DFT results

Formula  Space group  Theory  Remark  Magnetic moment [μB per atom]
Al₂Mg₂GeTe₃  #4  hybrid DFT (HSE06)  -  0.00
MnHgTeO₆  #33  DFT (r2SCAN)  -  0.00
Cu₂CaK₂Ge₂Se₆  #5  DFT (r2SCAN)  -  0.00
ZrK₂Ge₂O₇  #15  r²SCAN+rVV10  -  0.00
La₂BaSe₄  #122  r²SCAN+rVV10  -  0.00
Ti₄GaGe₃Te₄  #111  DFT (r2SCAN)  -  0.00
MnFe₂Sb₂P₆O₂₄  #148  r²SCAN+U  -  0.14
Mo₈Pd₇Nb₄Se₈S₁₆  #160  DFT (r2SCAN)  -  0.00
GaCuNiTcTi₂  #156  DFT (r2SCAN)  -  0.00
Ga₈Cu₇  #221  DFT (r2SCAN)  -  0.00
Zr₄C₃Bi₂  #164  DFT (r2SCAN)  -  0.00
AlGaIn₂O₆  #33  DFT (r2SCAN)  -  0.00
AlSc₃Co₂O₈  #212  r²SCAN+U  the magnetic order is undecided  0.00
TiCu₃AgTe₄  #215  r²SCANh  -  0.00
Mo₄Nb₂Hf₂₆C₁₉N₁₃  #47  DFT (r2SCAN)  -  0.00
Ba2LaIn4B4N4  P-6m2  DFT (r2SCAN)  the magnetic order is undecided  0.05